1. a shorted capacitor of tetragonal (P4mm) PbTiO3 (001) between Rh-ended RhAl(001) electrodes, 17 cation planes thick, ending in PbO, CsCl-type RhAl strained to fit the film, abrupt single-domain model, planes counted from the interface that the polarization points away from: r²SCAN+rVV10 (remark: not checked against measurements; the electrode is strained by up to 7.8%) Bader charge averaged over the cations in cation plane 1 1.38 e, Bader charge averaged over the cations in cation plane 2 2.29 e, Bader charge averaged over the cations in cation plane 3 1.43 e, Bader charge averaged over the cations in cation plane 4 2.29 e, Bader charge averaged over the cations in cation plane 5 1.43 e, Bader charge averaged over the cations in cation plane 6 2.29 e
2. short-circuited TiN(111)/ZrO₂(001)/TiN(111) capacitor with a polar Pca2_1 film and Ti-terminated electrodes, film of 8 cation layers, rocksalt TiN strained to the film lattice, monodomain with sharp interfaces, P relative to cubic fluorite, layers numbered from one interface to the other in the direction of P: r²SCAN+rVV10 (remark: not checked against measurements) Bader charge averaged over the cations in cation plane 1 2.20 e, Bader charge averaged over the cations in cation plane 2 2.67 e, Bader charge averaged over the cations in cation plane 3 2.68 e, Bader charge averaged over the cations in cation plane 4 2.68 e, Bader charge averaged over the cations in cation plane 5 2.68 e, Bader charge averaged over the cations in cation plane 6 2.67 e
3. a shorted capacitor of polar (Pca21) Hf0.5Zr0.5O2 (001) between RuAl(110) electrodes, 8 cation planes thick, ordered alloy, CsCl-type RuAl strained to fit the film, abrupt single-domain model, polarization counted from cubic fluorite, polarized from bottom to top, with one O vacancy in the outermost layer at the bottom interface, one per 79 Å², neutral cell, planes counted from the interface that the polarization points away from: r²SCAN+rVV10 (remark: not checked against measurements) Bader charge averaged over the cations in cation plane 1 2.45 e, Bader charge averaged over the cations in cation plane 2 2.67 e, Bader charge averaged over the cations in cation plane 3 2.67 e, Bader charge averaged over the cations in cation plane 4 2.67 e, Bader charge averaged over the cations in cation plane 5 2.67 e, Bader charge averaged over the cations in cation plane 6 2.67 e
4. a shorted capacitor of polar (Pca21) HfO2 (001) between O-ended RuO2(100) electrodes, 8 cation planes thick, rutile RuO2 strained to fit the film, abrupt single-domain model, polarization counted from cubic fluorite, planes counted from the interface that the polarization points away from: r²SCAN+rVV10 (remark: not checked against measurements; an electrode reconstructed) Bader charge averaged over the cations in cation plane 1 2.64 e, Bader charge averaged over the cations in cation plane 2 2.66 e, Bader charge averaged over the cations in cation plane 3 2.66 e, Bader charge averaged over the cations in cation plane 4 2.66 e, Bader charge averaged over the cations in cation plane 5 2.66 e, Bader charge averaged over the cations in cation plane 6 2.65 e
5. a shorted capacitor of wurtzite Al0.67Sc0.33N (0001) between Pt(001) electrodes, 8 cation planes thick, ordered alloy with zigzag chains of the rarer cation, fcc Pt strained to fit the film, abrupt single-domain model, planes counted from the interface that the polarization points away from: r²SCAN+rVV10 (remark: not checked against measurements; the electrode is strained by up to 5.8%) Bader charge averaged over the cations in cation plane 1 2.22 e, Bader charge averaged over the cations in cation plane 2 2.22 e, Bader charge averaged over the cations in cation plane 3 2.22 e, Bader charge averaged over the cations in cation plane 4 2.22 e, Bader charge averaged over the cations in cation plane 5 2.22 e, Bader charge averaged over the cations in cation plane 6 2.22 e
6. a shorted capacitor of polar (Pca21) ZrO2 (001) between O-ended RuO2(100) electrodes, 8 cation planes thick, rutile RuO2 strained to fit the film, abrupt single-domain model, polarization counted from cubic fluorite, polarity named as it started, planes counted from the interface that the polarization points away from: r²SCAN+rVV10 (remark: not checked against measurements; the film's middle turned into the tetragonal phase; an electrode reconstructed) Bader charge averaged over the cations in cation plane 1 2.66 e, Bader charge averaged over the cations in cation plane 2 2.68 e, Bader charge averaged over the cations in cation plane 3 2.68 e, Bader charge averaged over the cations in cation plane 4 2.68 e, Bader charge averaged over the cations in cation plane 5 2.68 e, Bader charge averaged over the cations in cation plane 6 2.68 e
7. short-circuited WN(0001)/Ga₀.₆₇Sc₀.₃₃N(0001)/WN(0001) capacitor with a wurtzite film and N-terminated electrodes, 8 cation planes thick, ordered alloy with zigzag chains of the rarer cation, NiAs-type WN strained to fit the film, abrupt single-domain model, planes counted from the interface that the polarization points away from: r²SCAN+rVV10 (remark: not checked against measurements; an electrode reconstructed) Bader charge averaged over the cations in cation plane 1 1.72 e, Bader charge averaged over the cations in cation plane 2 1.71 e, Bader charge averaged over the cations in cation plane 3 1.70 e, Bader charge averaged over the cations in cation plane 4 1.70 e, Bader charge averaged over the cations in cation plane 5 1.69 e, Bader charge averaged over the cations in cation plane 6 1.70 e
8. short-circuited W(110)/Hf₀.₅Zr₀.₅O₂(001)/W(110) capacitor with a polar Pca2_1 film, 8 cation planes thick, ordered alloy, bcc W strained to fit the film, abrupt single-domain model, polarization counted from cubic fluorite, with 1/2 O removed and 1/2 N added for each outermost cation at its top interface, polarized away from the top interface, planes counted from the interface that the polarization points away from: r²SCAN+rVV10 (remark: not checked against measurements) Bader charge averaged over the cations in cation plane 1 2.44 e, Bader charge averaged over the cations in cation plane 2 2.67 e, Bader charge averaged over the cations in cation plane 3 2.67 e, Bader charge averaged over the cations in cation plane 4 2.67 e, Bader charge averaged over the cations in cation plane 5 2.67 e, Bader charge averaged over the cations in cation plane 6 2.67 e
9. short-circuited Mo(110)/Hf₀.₅Zr₀.₅O₂(001)/Mo(110) capacitor with a polar Pca2_1 film, 8 cation planes thick, ordered alloy, bcc Mo strained to fit the film, abrupt single-domain model, polarization counted from cubic fluorite, with 1/2 O added and 1/2 H added for each outermost cation at its top interface, polarized away from the top interface, planes counted from the interface that the polarization points away from: r²SCAN+rVV10 (remark: not checked against measurements) Bader charge averaged over the cations in cation plane 1 2.63 e, Bader charge averaged over the cations in cation plane 2 2.67 e, Bader charge averaged over the cations in cation plane 3 2.67 e, Bader charge averaged over the cations in cation plane 4 2.67 e, Bader charge averaged over the cations in cation plane 5 2.67 e, Bader charge averaged over the cations in cation plane 6 2.67 e
10. short-circuited Ag(111)/Hf₀.₅Zr₀.₅O₂(001)/Ag(111) capacitor with a polar Pca2_1 film, 8 cation layers, ordered alloy, fcc Ag strained to match the film, abrupt interfaces, single domain, polarization referenced to cubic fluorite, layers numbered along the polarization direction: r²SCAN+rVV10 (remark: not checked against measurements) Bader charge averaged over the cations in cation plane 1 2.58 e, Bader charge averaged over the cations in cation plane 2 2.66 e, Bader charge averaged over the cations in cation plane 3 2.67 e, Bader charge averaged over the cations in cation plane 4 2.67 e, Bader charge averaged over the cations in cation plane 5 2.67 e, Bader charge averaged over the cations in cation plane 6 2.67 e
11. tetragonal (P4mm) PbTiO₃(001) sandwiched between short-circuited Pt(001) electrodes, 21 cation planes thick, ending in TiO2, fcc Pt strained to fit the film, abrupt single-domain model, planes counted from the interface that the polarization points away from: r²SCAN+rVV10 (remark: not checked against measurements) Bader charge averaged over the cations in cation plane 1 2.23 e, Bader charge averaged over the cations in cation plane 2 1.44 e, Bader charge averaged over the cations in cation plane 3 2.29 e, Bader charge averaged over the cations in cation plane 4 1.43 e, Bader charge averaged over the cations in cation plane 5 2.29 e, Bader charge averaged over the cations in cation plane 6 1.43 e
12. short-circuited MoN(0001)/ZrO₂(001)/MoN(0001) capacitor with a polar Pca2_1 film and Mo-terminated electrodes, abrupt single-domain model, 8 cation planes across the film, NiAs-type MoN lattice-matched to the film by strain, polarization (cubic fluorite reference) pointing toward higher plane numbers: r²SCAN+rVV10 (remark: not checked against measurements; the electrode is strained by up to 7.6%) Bader charge averaged over the cations in cation plane 1 2.49 e, Bader charge averaged over the cations in cation plane 2 2.68 e, Bader charge averaged over the cations in cation plane 3 2.68 e, Bader charge averaged over the cations in cation plane 4 2.68 e, Bader charge averaged over the cations in cation plane 5 2.68 e, Bader charge averaged over the cations in cation plane 6 2.68 e
13. a shorted capacitor of tetragonal (P4mm) PbTiO3 (001) between Pd(001) electrodes, 17 cation planes thick, ending in TiO2, fcc Pd strained to fit the film, abrupt single-domain model, planes counted from the interface that the polarization points away from: r²SCAN+rVV10 (remark: not checked against measurements) Bader charge averaged over the cations in cation plane 1 2.23 e, Bader charge averaged over the cations in cation plane 2 1.44 e, Bader charge averaged over the cations in cation plane 3 2.30 e, Bader charge averaged over the cations in cation plane 4 1.43 e, Bader charge averaged over the cations in cation plane 5 2.30 e, Bader charge averaged over the cations in cation plane 6 1.43 e
14. short-circuited TiN(111)/Al₀.₆₇Sc₀.₃₃N(0001)/TiN(111) capacitor with a wurtzite film and Ti-terminated electrodes, 16-cation-plane alloy film, zigzag-chain minority-cation order, TiN (rock salt) strained to match, abrupt contacts, single-domain state, planes indexed from the contact P points away from: r²SCAN+rVV10 (remark: not checked against measurements; the electrode is strained by up to 5.6%) Bader charge averaged over the cations in cation plane 1 2.14 e, Bader charge averaged over the cations in cation plane 2 2.23 e, Bader charge averaged over the cations in cation plane 3 2.23 e, Bader charge averaged over the cations in cation plane 4 2.23 e, Bader charge averaged over the cations in cation plane 5 2.23 e, Bader charge averaged over the cations in cation plane 6 2.23 e
15. tetragonal (P4mm) BaTiO₃(001) sandwiched between short-circuited V(001) electrodes, 16 cation planes thick, ending in TiO2 below and BaO above, bcc V strained to fit the film, abrupt single-domain model, polarized away from the top interface, planes counted from the interface that the polarization points away from: r²SCAN+rVV10 (remark: not checked against measurements; the electrode is strained by up to 5.9%) Bader charge averaged over the cations in cation plane 1 1.43 e, Bader charge averaged over the cations in cation plane 2 2.21 e, Bader charge averaged over the cations in cation plane 3 1.56 e, Bader charge averaged over the cations in cation plane 4 2.25 e, Bader charge averaged over the cations in cation plane 5 1.56 e, Bader charge averaged over the cations in cation plane 6 2.27 e
16. a shorted capacitor of wurtzite GaN (0001) between Pt(111) electrodes, 8 cation planes thick, fcc Pt strained to fit the film, abrupt single-domain model, planes counted from the interface that the polarization points away from: r²SCAN+rVV10 (remark: not checked against measurements) Bader charge averaged over the cations in cation plane 1 1.62 e, Bader charge averaged over the cations in cation plane 2 1.62 e, Bader charge averaged over the cations in cation plane 3 1.62 e, Bader charge averaged over the cations in cation plane 4 1.62 e, Bader charge averaged over the cations in cation plane 5 1.62 e, Bader charge averaged over the cations in cation plane 6 1.62 e
17. shorted MIM capacitor with a wurtzite Al₀.₇₅Sc₀.₂₅N(0001) dielectric and Cu(111) electrodes, abrupt-interface single-domain slab with 8 cation planes, minority cations forming ordered zigzag chains, film lattice imposed in plane on fcc Cu, polarization directed toward higher plane numbers: r²SCAN+rVV10 (remark: not checked against measurements) Bader charge averaged over the cations in cation plane 1 2.26 e, Bader charge averaged over the cations in cation plane 2 2.27 e, Bader charge averaged over the cations in cation plane 3 2.27 e, Bader charge averaged over the cations in cation plane 4 2.27 e, Bader charge averaged over the cations in cation plane 5 2.27 e, Bader charge averaged over the cations in cation plane 6 2.27 e
18. a shorted capacitor of wurtzite AlN (0001) between Ag(110) electrodes, 8 cation planes thick, fcc Ag strained to fit the film, abrupt single-domain model, planes counted from the interface that the polarization points away from: r²SCAN+rVV10 (remark: not checked against measurements; the electrode is strained by up to 7.0%; an electrode reconstructed) Bader charge averaged over the cations in cation plane 1 2.39 e, Bader charge averaged over the cations in cation plane 2 2.40 e, Bader charge averaged over the cations in cation plane 3 2.40 e, Bader charge averaged over the cations in cation plane 4 2.40 e, Bader charge averaged over the cations in cation plane 5 2.40 e, Bader charge averaged over the cations in cation plane 6 2.40 e
19. shorted MIM capacitor with a wurtzite GaN(0001) dielectric and Ta(110) electrodes, 8 cation planes thick, bcc Ta strained to fit the film, single domain, planes counted from the interface that the polarization points away from: r²SCAN+rVV10 (remark: not checked against measurements; an interface reacted) Bader charge averaged over the cations in cation plane 1 0.75 e, Bader charge averaged over the cations in cation plane 2 1.61 e, Bader charge averaged over the cations in cation plane 3 1.62 e, Bader charge averaged over the cations in cation plane 4 1.62 e, Bader charge averaged over the cations in cation plane 5 1.62 e, Bader charge averaged over the cations in cation plane 6 1.61 e
20. shorted MIM capacitor with a wurtzite AlN(0001) dielectric and Pt(111) electrodes, monodomain ferroelectric 8 cation layers thick, fcc Pt strained to be commensurate with it, sharp interfaces, layers indexed from the interface where P points into the film: r²SCAN+rVV10 (remark: not checked against measurements; an electrode reconstructed) Bader charge averaged over the cations in cation plane 1 2.40 e, Bader charge averaged over the cations in cation plane 2 2.40 e, Bader charge averaged over the cations in cation plane 3 2.40 e, Bader charge averaged over the cations in cation plane 4 2.40 e, Bader charge averaged over the cations in cation plane 5 2.40 e, Bader charge averaged over the cations in cation plane 6 2.40 e
21. shorted MIM capacitor with a wurtzite AlN(0001) dielectric and Ir(001) electrodes, monodomain ferroelectric 8 cation layers thick, fcc Ir strained to be commensurate with it, sharp interfaces, layers indexed from the interface where P points into the film: r²SCAN+rVV10 (remark: not checked against measurements) Bader charge averaged over the cations in cation plane 1 2.39 e, Bader charge averaged over the cations in cation plane 2 2.39 e, Bader charge averaged over the cations in cation plane 3 2.39 e, Bader charge averaged over the cations in cation plane 4 2.40 e, Bader charge averaged over the cations in cation plane 5 2.40 e, Bader charge averaged over the cations in cation plane 6 2.40 e
22. shorted VN/KNbO₃/VN ferroelectric capacitor (tetragonal P4mm film, all layers (001)-oriented), 17 cation planes thick, ending in NbO2, rock-salt VN strained to fit the film, abrupt single-domain model, planes counted from the interface that the polarization points away from: r²SCAN+rVV10 (remark: not checked against measurements) Bader charge averaged over the cations in cation plane 1 2.71 e, Bader charge averaged over the cations in cation plane 2 0.84 e, Bader charge averaged over the cations in cation plane 3 2.81 e, Bader charge averaged over the cations in cation plane 4 0.83 e, Bader charge averaged over the cations in cation plane 5 2.83 e, Bader charge averaged over the cations in cation plane 6 0.83 e
23. short-circuited Ru(0001)/Hf₀.₅Zr₀.₅O₂(111)/Ru(0001) capacitor with a polar Pca2_1 film, 6 cation planes thick, ordered alloy, hcp Ru strained to fit the film, abrupt single-domain model, polarization counted from cubic fluorite, with Al in place of all the outermost cations and 1/2 O removed for each outermost cation at its top interface, polarized toward the top interface, planes counted from the interface that the polarization points away from: r²SCAN+rVV10 (remark: not checked against measurements) Bader charge averaged over the cations in cation plane 1 2.57 e, Bader charge averaged over the cations in cation plane 2 2.67 e, Bader charge averaged over the cations in cation plane 3 2.67 e, Bader charge averaged over the cations in cation plane 4 2.67 e, Bader charge averaged over the cations in cation plane 5 2.67 e, Bader charge averaged over the cations in cation plane 6 2.34 e
24. tetragonal (P4mm) BaTiO₃(001) sandwiched between short-circuited Pt(001) electrodes, 9 cation planes thick, ending in TiO2, fcc Pt strained to fit the film, abrupt single-domain model, polarity named as it started, planes counted from the interface that the polarization points away from: r²SCAN+rVV10 (remark: not checked against measurements; the film lost most of its polarization as it relaxed) Bader charge averaged over the cations in cation plane 1 2.15 e, Bader charge averaged over the cations in cation plane 2 1.57 e, Bader charge averaged over the cations in cation plane 3 2.30 e, Bader charge averaged over the cations in cation plane 4 1.56 e, Bader charge averaged over the cations in cation plane 5 2.31 e, Bader charge averaged over the cations in cation plane 6 1.56 e